First-principles data

r2SCAN+rVV10 gives Ba₂As (P2₁/c, no. 14) a calculated smallest direct band-gap energy E_g,dir of 0.35 eV.

r2SCAN gives Ge₃WN₆ (P3m1, no. 156) a calculated density of 6.83 g/cc, a signed distance to the hull of all other phases (positive above) of -3 meV atom⁻¹ and an atomization energy per atom of 5.09 eV atom⁻¹.

r2SCAN predicts that Ti2MoN4 (Cmmm) has a V/N of 11 Å3/atom.

AFQMC on cohesion (with the RPA's size correction) predicts that Y4N2SeS2 (C2/m) has an auxiliary-field QMC cohesive energy E_coh of 6.14 eV atom⁻¹ and a ratio of the correlation contribution to the total cohesive energy of 31 %.

r2SCAN predicts that Zr₂GaCa₂N₅ (P3m1, no. 156) has a shear modulus G of 118 GPa and a Young's modulus of elasticity of 289 GPa.

r2SCAN+rVV10 predicts that MoCrGaTe₄ (P3m1, no. 156) (remark: the magnetic order is undecided) has a largest site-resolved magnetic moment of 3.57 μB, a magnetization of 0.06 T, an abs(P(E_F)) of 83 % and an energy gain of the FM state over the most stable alternative spin configuration of -67 meV per magnetic atom.

QSGW with the vertex predicts that Bi₂Ag₃Cs₃ (R3̄m, no. 166) has a quasiparticle band gap from QSGW including vertex corrections of 2.10 eV and an E_g^dir (QSGW + vertex) of 2.39 eV.

r2SCAN+rVV10 predicts that Co₂GeTe₅ (P2/m, no. 10) has a formation energy from the elements of -0.1 eV atom⁻¹.

HSE06 predicts that AlTcC₂ (P6₃/mmc, no. 194) has a calculated smallest direct band-gap energy E_g,dir of 2.23 eV.

HSE06 predicts that FeCsSiO₄ (Imm2, no. 44) has a calculated smallest direct band-gap energy E_g,dir of 4.86 eV.

r2SCAN predicts that Sc₃SrAs₃ (P4/nmm, no. 129) has a V/N of 24 Å3/atom.

r2SCAN predicts that the (221) Au₂V₅Nb surface (P4̄m2, no. 115) has a γ_surf of 2.5 J/m2.

r2SCAN+U predicts that Na₂BaMnP₂O₈ (P3̄m1, no. 164) has a formation energy from the elements of -2.7 eV atom⁻¹.

r2SCAN+rVV10 predicts that Ni₃ZnS₄ (Pmn2₁, no. 31) has a calculated density of 5.05 g/cc, a signed distance to the hull of all other phases (positive above) of 32 meV atom⁻¹ and an atomization energy per atom of 4.18 eV atom⁻¹.

r2SCAN+rVV10 predicts that Ni₂TeS₂ (P4/mmm, no. 123) has a V/N of 19 Å3/atom.

r2SCAN gives Nb7Sb8Te6 (Im-3m) a formation energy from the elements of -0.3 eV atom⁻¹.

r2SCAN+rVV10 predicts that MgMnTa2Se6 (P21/m) has a formation energy from the elements of -1.0 eV atom⁻¹.

r2SCAN gives V₂BaSb₂ (C2/m, no. 12) a calculated density of 5.86 g/cc, a signed distance to the hull of all other phases (positive above) of 189 meV atom⁻¹, an atomization energy per atom of 3.77 eV atom⁻¹ and a DOS at the Fermi level of 0.46 per eV per atom.

r2SCAN predicts that Mn₂WB₂ (Amm2, no. 38) has a calculated density of 10.32 g/cc, a signed distance to the hull of all other phases (positive above) of 78 meV atom⁻¹, an atomization energy per atom of 5.69 eV atom⁻¹ and a DOS at the Fermi level of 0.36 per eV per atom.

r2SCAN gives CaBaSi (P4/nmm, no. 129) a calculated band-gap energy of 0.2 eV.

r2SCAN predicts that Mo₁₆Ti₄AlS₃₂ (P4̄3m, no. 215) has a formation energy from the elements of -1.0 eV atom⁻¹.

HSE06+D3 predicts that ZnCrTiSe3S (P41) has a formation energy from the elements of -1.1 eV atom⁻¹.

r2SCAN+rVV10 predicts that MoCoSrN₃ (P2₁/c, no. 14) has a V/N of 15 Å3/atom.

r2SCAN predicts that Cr₂V₃TaB₄ (I4/m, no. 87) has a largest site-resolved magnetic moment of 0.68 μB, a magnetization of 0.04 T and an abs(P(E_F)) of 36 %.

PBEsol predicts that Fe₅W₈Ti₂ (P4₂/mnm, no. 136) has a magnetization M of 0.0 Bohr magnetons per atom.

r2SCAN gives Al₅Fe₄ (P4/m, no. 83) a formation energy from the elements of -0.2 eV atom⁻¹.

r2SCAN predicts that SnPdFe₂ (I4/mmm, no. 139) has a magnetization M of 1.4 Bohr magnetons per atom.

r2SCAN predicts that ZnYbTlCl₇ (P1̄, no. 2) has a formation energy from the elements of -1.6 eV atom⁻¹.

When VN (B1, Fm-3m) is measured, the formation enthalpy is -217.3 kJ/mol. the RPA on formation and cohesion (on r2SCAN's orbitals) gives vanadium nitride (VN) (P6₃/mmc, no. 194) a RPA energy of formation ΔE_f of -1.09 eV atom⁻¹.

r2SCAN+rVV10 gives Br (Cmcm) (no spin) a formation energy from the elements of 0.0 eV atom⁻¹.

r2SCAN predicts that Mn3Co4Ga5 (P2/m) has a shear modulus G of 63 GPa and a Young's modulus of elasticity of 162 GPa.

r2SCAN predicts that Co₂FeMnTh₂Si₄ (P4̄m2, no. 115) has a calculated band-gap energy of 0.0 eV.